[a collision-limit estimate on ωB97M(2)//PBE0-D3(BJ)] the gas-phase reaction Ir(thd)(C2H4)2 → Ir(thd)(C2H4) + C2H4, thd: 2,2,6,6-tetramethyl-3,5-heptanedionato (remark: not checked against measurements): log10 of an upper bound on the high-pressure rate constant in s⁻¹ (200 °C) = -7.6, log10 of an upper bound on the high-pressure rate constant in s⁻¹ (300 °C) = -2.9, log10 of an upper bound on the high-pressure rate constant in s⁻¹ (400 °C) = 0.4
[RPBE//rev-vdW-DF2] reaction Al(N(CH3)2)(CH3)2* → Al(N(CH3)2)(CH3)* + CH3* on Mo(111) (remark: this method puts whole depositions too far uphill): reaction energy (each species adsorbed separately) = 0.00 eV
[r2SCAN meta-GGA] hexagonal BN, hydrogen–hydrogen defect pair (H_i–H_i), defect charge 0, lattice constants taken from experiment (remark: such values missed their lab check): initial-state N 1s binding-energy shift from the perfect crystal (mean over 2 atoms 2.4 Å from the defect's centre) = 0.01 eV, initial-state N 1s binding-energy shift from the perfect crystal (mean over 4 atoms 2.5 Å from the defect's centre) = -0.03 eV
[ωB97M(2)//PBE0-D3(BJ)] the gas-phase reaction Pt(vtms)(CO)3 → Pt(CO)3 + SiMe3(vinyl), vtms: vinyltrimethylsilane (remark: not checked against measurements): bond dissociation enthalpy at 298 K = 52.6 kJ/mol
[r2SCAN on r2SCAN+rVV10 geometries] AlN in the amorphous state, one H2O molecule, lowest-energy site in one cell, centered 2.15 Å from the nearest atom of the pristine glass, shortest contact H–N 1.44 Å (remark: not checked against measurements; a learned potential made the glass; for the intact gas, which may also react with the glass): solution energy (from the free gas, negative if bound) = 0.56 eV
[r2SCAN-D4/SMD//B3LYP-D4 with 12 explicit outer waters] the aqueous equilibrium [Sc(HO2)(H2O)5]²⁺ + HO2⁻ ⇌ [Sc(HO2)2(H2O)4]⁺ + H2O, ligand, in any protonation state: peroxide (remark: the same calculation in ωB97M-V/SMD missed its lab check; the method's mean absolute error on like measurements is 1.9 log units): log10 of the binding constant at 25 °C = 7.1
[r2SCAN meta-GGA] regular Si-Si bond near the SiO2/Si0.75Ge0.25(001) interface with Si0.75Ge0.25 strained to Si, 1.6 Å into the Si0.75Ge0.25 from interface 1, total charge +1, reaction: Si-H-Si → Si-Si + H on a nearby anion (remark: one path at one site in one model; not checked against measurements): forward barrier = 1.41 eV
[r2SCAN meta-GGA] Ir, magnesium–vacancy pair moving on the iridium sublattice, path: the lowest for long-range travel (remark: the same calculation in PBEsol missed its lab check): lowest principal value of the saddle's elastic dipole less the ground state's orientation average (positive if it expands the crystal) = -2.3 eV, middle principal value of the saddle's elastic dipole less the ground state's orientation average (positive if it expands the crystal) = 6.1 eV, highest principal value of the saddle's elastic dipole less the ground state's orientation average (positive if it expands the crystal) = 20.5 eV
[detailed balance with unit sticking on rev-vdW-DF2] CpH adsorbed on Si-terminated IrSi(011) (axes b < a < c) (remark: this method missed its lab check on binding energies): log10 of the desorption rate constant in s⁻¹ (200 °C) = -0.7, log10 of the desorption rate constant in s⁻¹ (300 °C) = 2.7, log10 of the desorption rate constant in s⁻¹ (400 °C) = 5.0
[scalar-relativistic r2SCAN] pair of neutral V and Nb atoms in vacuum, lowest-lying electronic state obtained: highest occupied orbital energy (0.25 Å apart) = -5.78 eV, highest occupied orbital energy (0.3 Å apart) = -5.54 eV, highest occupied orbital energy (0.35 Å apart) = -5.05 eV, highest occupied orbital energy (0.4 Å apart) = -3.94 eV, highest occupied orbital energy (0.45 Å apart) = -4.92 eV, highest occupied orbital energy (0.5 Å apart) = -3.79 eV
[r2SCAN on r2SCAN+rVV10 geometries] bare W(110), N atom (in C2H6N; bonded to 2 C, and to 2 W of the surface) of the adsorbed product of the step SiMe3* → SiMe2* + Me* (earlier: SiMe3(NMe2) dissociates at its bond to NMe2), coverage 0.88 per nm² (remark: the product may have lower forms): Bader charge of N (ground state) = -1.23 e, Bader charge of N (with the core hole, counting its charge) = -1.21 e, adsorbate's gain of Bader electrons with the core hole (which overstates the charge transfer) = 0.58
[HSE06 hybrid DFT] cubic Y2O3 in Ia-3, vacancy of Y, charge +1, spin 1, on the Y site with 6 O at a mean 2.28 Å, about C1 symmetry, nucleus: O with 4 Y at 2.29 to 2.31 Å, 6.38 Å from the atom with the most spin, mean of 2 alike (remark: the state is in doubt): principal ¹⁷O hyperfine value (smallest in size) = -0.01 MHz, principal ¹⁷O hyperfine value (middle in size) = -0.02 MHz, principal ¹⁷O hyperfine value (largest in size) = -4.55 MHz, core-polarization part of the isotropic ¹⁷O hyperfine coupling = 1.18 MHz
[r2SCAN-D4//ωB97X-D3(BJ)] gas-phase dissociation ZrCl4(PMe3) → ZrCl4 + PMe3 (remark: not checked against measurements): bond dissociation energy at 0 K = 1.01 eV
[ωB97M-V//ωB97X-D3(BJ)] the gas-phase dissociation InCl(NEtMe)⁻ → InCl + NEtMe⁻ (remark: not checked against measurements): dissociation energy at 0 K = 2.44 eV
[ωB97M-V//r2SCAN+rVV10 with a CCSD(T) cluster correction] α-cristobalite SiO2(101) with single silanols (one OH per surface Si) at 4.9 per nm², reaction O-SiMe3* + H → O-SiMe2* + CH4 (ligand's removal by a hydrogen atom; following O-H* + SiMe3(NMe2) → O-SiMe3* + HNMe2; the grafted Si is bonded to one O of the surface), periodic surface cell, 1.63 nm² (remark: not checked against measurements): adsorption energy before reaction (negative if bound) = -0.01 eV, reaction energy (from the separated reactants to the separated products) = -0.48 eV, reaction energy (from the separated reactants to the adsorbed products, before desorption) = -0.70 eV, desorption energy of the gaseous product = 0.23 eV
[DFT (PBEsol)] 4-atom Mo cluster on θ-TaN(0001) with a full layer of NH in the sites of the next N, most stable configuration found, no reaction with the surface (remark: the same calculation in r2SCAN+rVV10 missed its lab check; rests on an intact structure that is metastable against reacting with the surface; an idealized termination): binding energy per atom against isolated adatoms (positive if bound) = 0.96 eV, energy to detach one atom as an isolated adatom = 1.63 eV, energy per atom relative to the bulk metal = 2.46 eV, binding energy per atom against free atoms (positive if bound) = 4.66 eV, energy to split into adsorbed clusters of 2 and 2 atoms = 2.91 eV
[ωB97M-V without VV10//ωB97X-D3(BJ)] gaseous SnH2(NMe3), name: dihydrido(trimethylamine)tin: dipole moment = 4.50 D
[ωB97M-V//PBE0-D3(BJ)] the gas-phase reaction CrI → Cr + I: bond dissociation enthalpy at 298 K = 252.4 kJ/mol, Gibbs energy of reaction at 298 K and 1 bar = 227 kJ/mol, Gibbs energy of reaction at 500 K and 1 bar = 210 kJ/mol, Gibbs energy of reaction at 700 K and 1 bar = 192 kJ/mol
[r2SCAN meta-GGA] amorphous In-Ga-Zn-O (In:Ga:Zn = 2:1:2), O atom (bonded to 2 Ga and 2 Zn; 2.83 Å from the defect) at an O vacancy holding two H (charge +2; as one H on metal and a hydroxyl; the missing O was bonded to 3 In and 1 Ga; nearest metals Ga at 1.8 Å, In at 2.3 Å, In at 2.5 Å, In at 2.5 Å and Ga at 3.6 Å) (remark: such values missed their lab check; a learned potential made the glass; the sign means little, as η is near 1): quadrupole coupling C_Q of ¹⁷O = 2.59 MHz, field-gradient asymmetry η = 0.92
[RPBE//r2SCAN+rVV10] initially bare anatase TiO2(101), after replacing 2.6 O per nm² by S, reaction O(surface) + H2S(g) → S(surface) + H2O(g), 1.16 nm^2 surface supercell (remark: not checked against measurements): mean reaction energy (from zero up to this coverage) = 0.38 eV, mean reaction energy (from 1.7 per nm² up to this coverage) = 0.38 eV
[transition-state theory on optB88-vdW//r2SCAN+rVV10 (no better than guessing on published processes)] clean molybdenum (110) versus OH-terminated amorphous SiO2 (4.1 OH/nm²), initial uptake of Mo(CO)6 after the inhibitor trimethoxy(phenyl)silane (100 Pa; a layer with a one-molecule gap in each cell wherever it stays), p_precursor = 10 Pa (remark: r2SCAN+rVV10 missed its lab check on sticking probabilities; first steps on ideal surfaces, not a film's selectivity; one patch of a glass that a learned potential made; the slab has a lower form; this approach missed its lab check on selectivity; uptake on Mo(110) may be too high): log10 of the uptake rate on Mo(110) over that on SiO2 (150 °C) = 7.1, log10 of the uptake rate on Mo(110) over that on SiO2 (250 °C) = 7.8, log10 of the uptake rate on Mo(110) over that on SiO2 (350 °C) = 7.2
[DFT (PBEsol)] wurtzite-structure Al0.67Sc0.33N with 16.7% of its cation sites occupied by La, (0001)-oriented film at +3% epitaxial strain, biaxial, one Al24Sc16La8N48 special quasirandom structure, uniform switching through the hexagonal layered (h-BN-type) phase (remark: not checked against measurements): switching barrier = 110.6 meV per formula unit, energy of the reversed state relative to the start, with the dopants left in place = 9.0 meV per formula unit, spontaneous polarization (half the charge switched along c) = 73.9 μC/cm²
[r2SCAN meta-GGA] macedonite (TiPbO3), chlorine dopant on an oxygen site (ClO), Wyckoff 1b site, 1-fold coordinated by Ti, mean neighbour distance 1.76 Å: Bader charge of the Cl atom (defect charge +1) = -0.70 e
[r2SCAN+rVV10 on rescaled rev-vdW-DF2 geometries] Si-terminated PtSi(011) surface with one Si atom at 1.9 Å depth replaced by Ti, shortest axis b, longest axis c (remark: the same calculation in rev-vdW-DF2 missed its lab check on pure metals): substitution energy (Ti taken from solid Ti, Si returned to solid Si) = 0.27 eV, segregation energy (from the like site 5.1 Å deep, negative if this site is favored) = 0.06 eV
[ωB97X-D3(BJ)] activated complex through which SiH4 oxidatively adds to IrCl3 in the gas phase to yield IrH(SiH3)Cl3, singlet channel, step 2 out of 2 (remark: spin-contaminated): magnitude of the imaginary frequency = 63 cm-1, total Hirshfeld charge on the first reactant's atoms = -0.12 e
[r2SCAN+rVV10] a free-standing (111) film of 5 cation layers cut from polar orthorhombic (Pca21) HfO2, polar axis c, with 1 HCl taken up on each face per 45 Å² cell (remark: not checked against measurements): mean bond length in cation layer 1 (counted from the polarization's positive face) = 2.134 Å, mean bond length in cation layer 2 (counted from the polarization's positive face) = 2.123 Å, mean bond length in cation layer 3 (counted from the polarization's positive face) = 2.121 Å, mean bond length in cation layer 4 (counted from the polarization's positive face) = 2.120 Å, mean bond length in cation layer 5 (counted from the polarization's positive face) = 2.130 Å
[r2SCAN-D4//ωB97X-D3(BJ)] the gas-phase dissociation SnMe3Cl → SnMe3 + Cl (remark: not checked against measurements): bond dissociation energy at 0 K = 4.22 eV
[PBE0-D3(BJ)] the gas-phase reaction YCl3(NMe3) → YCl3 + NMe3: Y-N distance to the leaving ligand in the reactant = 2.402 Å, total Wiberg-Mayer bond order to the leaving ligand = 0.39, relaxed force constant of the bond that breaks = 105 N/m, Bader charge on the leaving ligand in the reactant = 0.09 e, electronic dissociation energy to unrelaxed fragments = 180 kJ/mol
[r2SCAN on r2SCAN+rVV10 geometries] a proton bound to N at the 180° domain wall on (21-30) in wurtzite GaN, an IDB* with a kink every 2½ cells, whose step moves those kinks, charge +1, one defect per 87 Å² of wall (remark: not checked against measurements; uncorrected for its images' field, which can attract the wall): barrier for the wall to step through the defect (easier direction) = 0.787 eV, barrier for the wall to step through the defect (harder direction) = 0.789 eV, highest overall climb for the wall to pass the defect (easier direction) = 1.715 eV, highest overall climb for the wall to pass the defect (harder direction) = 1.777 eV
[rev-vdW-DF2] the reaction HCl* + O* → OH* + Cl* on Al-terminated γ-TiAl(110) (remark: not checked against measurements): reaction energy (each species adsorbed separately) = -0.28 eV
[r2SCAN meta-GGA] O_i point defect near the interface of a-Al2O3 on a-InGa3Zn2O8, 1.2 Å into the amorphous Al2O3 from interface 2, bonded to 1 Ga + 1 O + 1 Zn at charge +2, bonded to 2 Al + 1 Zn at charge -2, Fermi level at the VBM of amorphous InGa3Zn2O8, against O2 molecules (remark: one site in one model; not converged with the cell's size; not checked against measurements): formation energy (charge 0) = 0.47 eV
[DFT (PBEsol)] Mg/Zr co-substituted AlN in the layered hexagonal phase, kept flat, with cation-site fractions of 8.33% and 8.33%, respectively, fully relaxed Al40Mg4Zr4N48 supercell, one special quasi-random structure (remark: the same calculation in HSE06 missed its lab check): computed band gap (counting any defect levels) = 1.88 eV